First-principles data

| Formula | Case | Functional | Remark | Transition-state Bader charge q of the reacting oxygen atom [e] | Transition-state Bader charge q of the reacting silicon atom [e] | Transition-state Bader charge q of the reacting carbon atom [e] |
|---|---|---|---|---|---|---|
| (0001)-oriented α-quartz (SiO₂) with 9.7 × 10¹⁴ geminal surface hydroxyls per cm² | etch step (*O)2SiF2 + CF2(g) → (*O)SiF2-CF2-*O (CF2 inserting into the Si-O back bond), 1.44 nm² cell | r²SCAN+rVV10 | charges from the smooth valence density | -1.38 | 3.23 | 1.14 |